First-principles data

compound, space group, system, theory, remark, result, expt.
C15b Ni₄YMg, -, -, PBEsol, -, E_form -0.40 eV atom⁻¹, -
orthorhombic SnPd, -, uniaxial strain ε = +1.6% along [010], r2SCAN, -, calculated energy gap 0.00 eV, "unstrained SnPd (B31, Pnma): band gap 0 eV (a metal, no gap)"
Ni₄ScAs₂, #136, -, PBEsol, -, DOS near E_F (about ±0.4 eV) 0.728 states/eV per atom, -
alpha-MoB, -, uniaxial strain ε = +2% along [001], vdW-DF2, -, DOS near E_F (about ±0.2 eV) 0.388 states/eV per atom; energy relative to the unstrained structure 4.695 meV/atom; σ_uniaxial (tensile > 0) 6.810 GPa, -
NbLuO₄, #141, -, HSE06, -, calculated smallest direct gap 5.758 eV; median energy of optical excitations 10.39 eV, -
PbRhIrSc₃, #139, "I4/mmm configuration, 100% heteroatomic pairs", r2SCAN, -, unit-cell parameter a 4.509 Å; cell parameter along the c axis 22.94 Å; calculated density 9.076 g/cm³; avg. NN distance r_NN 2.839 Å, -
SnGeSi4C4, Cm, at 6 GPa, PBEsol, -, calculated energy gap 0.00 eV, -
AlInNSb, #156, -, HSE06, doubtful: it includes the strain energy of another functional's geometry, E_form -0.03 eV atom⁻¹, -
Li3SeH, Pm-3m, -, r2SCAN, doubtful, mean atomic volume 12.0 Å3/atom, -
BaYPdNiO5, P4mm, -, vdW-DF, -, DOS near E_F (about ±0.2 eV) 0.288 states/eV per atom, -
Au₈WNb, #83, -, r2SCAN, -, reflectivity at 589 nm 51.01 %; extinction coefficient k at 589 nm 2.880, -
ZnRhF6, R-3, -, r2SCAN, -, calculated energy gap 0.34 eV, -
HfPtTe4, P2/m, on the lattice of TiPtTe4, LDA, -, DOS near E_F (about ±0.2 eV) 0.452 states/eV per atom, -
C₄Cl₃CoO₄Ge, #146, -, r2SCAN+D3(BJ), -, second-order elastic constant C33 23.47 GPa; second-order elastic constant C44 4.72 GPa; VRH Poisson's ratio 0.309, -
AlGaCu₂S₄, #82, -, GLLB-SC, -, calculated smallest direct gap 2.886 eV, -
PbGe₉, #119, "biaxially strained by +1% in the (100) plane, cell otherwise fixed", GFN1-xTB (tight binding), -, DOS near E_F (about ±0.2 eV) 0.080 states/eV per atom; energy relative to the unstrained structure 2.293 meV/atom; average in-plane stress (σ_xx + σ_yy)/2 (tensile > 0) 1.397 GPa, -
ReNa₃O₄, #44, -, PBEsol, -, E_form -1.54 eV atom⁻¹, -
chalcopyrite CdSnP2, I-42d, "+3% biaxial strain in the (001) plane, other dimensions held", SevenNet-l3i5 (machine-learned potential), -, energy relative to the unstrained structure 16.64 meV/atom; average in-plane stress (σ_xx + σ_yy)/2 (tensile > 0) 3.150 GPa, -
LiAuPd₆, #123, -, r2SCAN, -, calculated density 11.74 g/cm³; avg. NN distance r_NN 2.723 Å; unit-cell parameter a 3.911 Å; cell parameter along the c axis 7.791 Å; mean bond length between the Li site and its 12 nearest neighbours 2.728 Å, -
Al₈Sb₇As, #42, -, r2SCAN+D3(BJ), doubtful, electron effective mass m* 0.29 m₀, -
SnHgSeTe, #160, -, rVV10, -, mean atomic volume 28.9 Å3/atom, -
CoTeCl, #12, -, LDA, -, calculated smallest direct gap 0.480 eV, -
Zn₆CTeCl₆, #123, -, r2SCAN, -, reflectivity at 589 nm 19.06 %; refractive index at a wavelength of 589 nm 2.417; extinction coefficient k at 589 nm 0.519; refractive index at a wavelength of 193 nm 1.868; extinction coefficient k at 193 nm 1.333, -
CoFe₇, #166, -, AM05, -, DOS near E_F (about ±0.2 eV) 0.849 states/eV per atom; spin polarisation of the electronic states near the Fermi level 32.78 %; largest on-site spin moment 2.418 μ_B, -